We ran LDA on cubic Ti2U (space group Fd-3m) (remark: doubtful: it includes the strain energy of another functional's geometry) and found that its energy of formation is 0.3 eV/atom.

When orthorhombic CoIr5Ta2 (space group Amm2) is calculated with HSE06 (remark: doubtful: it includes the strain energy of another functional's geometry), the energy of formation is -0.7 eV/atom.